Simulation summary

WC gives tetragonal SrPdPb3 (space group I4mm) (in the SrPdSn3 lattice) (remark: doubtful) an electronic density of states near the Fermi level (within about 0.2 eV) of 0.323 states/eV per atom. r2SCAN+D3(BJ) predicts that monoclinic Sb2Ga2SSe5 (space group Cm) has a hole conductivity effective mass (directional harmonic mean) of 0.436 m_0. AM05 predicts that orthorhombic Pt3PdNi4 (space group Pmm2) has a net spin moment of 0.48 μ_B/atom. HSE06 predicts that orthorhombic In4NAs3 (space group Pmm2) (in the In4NP3 lattice) has a theoretical energy gap of 0.00 eV. PBEsol+DMFT predicts that Hf2NbSe3Te3 (space group P3m1) (-2% biaxial strain in the (0001) plane) has a maximum dynamically screened moment of a d shell in the paramagnetic state of 0.234 μB, a largest unscreened (instantaneous) d-shell local moment of 1.757 μB and a mass enhancement m*/m of 1.117. SOGGA11 predicts that InBP2 (space group P3m1) has a volume of 17.9 Å3/atom. MACE-MPA-0 (machine-learned potential) gives trigonal CuAl5 (space group P-3m1) a volume of 15.6 Å3/atom. PBEsol predicts that orthorhombic Si2CN4 (space group Aea2) (ε_biax = -3% in the (010) plane) has an E_strained − E_unstrained of 12.58 meV atom⁻¹ and an average in-plane normal stress (+ tensile, − compressive) of -5.099 GPa. r2SCAN predicts that trigonal InAl3SbAs3 (space group P3m1) has a K0 of 65 GPa. AM05 gives monoclinic Mn2Pd3Ag4Au2 (space group C2/m) (spin-unpolarized) (remark: doubtful: it includes the strain energy of another functional's geometry) an energy referenced to the solution from a ferromagnetic initial guess of 1857 meV per Mn atom. Experiment gives Be5Fe (F-43m) a = 5.884 Å (UNi5 type). Experiment gives Be5Fe (phase not stated) a density of 3.289 g/cm³ (X-ray density). PBEsol gives cubic Be5Fe (space group F-43m) a lattice parameter along the a axis of 5.790 Å, a mass per unit volume of 3.452 g/cm³, an average nearest-neighbor distance of 2.155 Å, a shortest Be nearest-neighbour distance of 2.032 Å and a longest Be bond length in the first coordination shell of 2.507 Å. PBEsol predicts that tetragonal Sc3CoPt2 (space group P4/mmm) (ε_biax = -1.5% in the (001) plane) (remark: doubtful) has a net spin moment of 0.08 μ_B/atom. HSE06 predicts that orthorhombic Mg4La2AuAg (space group Amm2) (Amm2 chemical order, 44% hetero-pairs) has a theoretical energy gap of 0.00 eV. GFN1-xTB (tight binding) predicts that monoclinic Ga2In2P3As (space group Cc) has a volume of 24.2 Å3/atom. PBEsol predicts that monoclinic AuCuSnTe3 (space group P21/m) has a mass per unit volume of 8.379 g/cm³, an average nearest-neighbor distance of 2.708 Å, a lattice parameter along the a axis of 8.186 Å, a b of 4.287 Å, a lattice parameter c of 8.646 Å and a β (conventional cell) of 95.40 °. PBEsol+DMFT predicts that rhombohedral NiGeO3 (space group R-3) (R-3 chemical order, 25% hetero-pairs) has a maximum dynamically screened moment of a d shell in the paramagnetic state of 1.885 μB and a largest unscreened (instantaneous) d-shell local moment of 1.917 μB.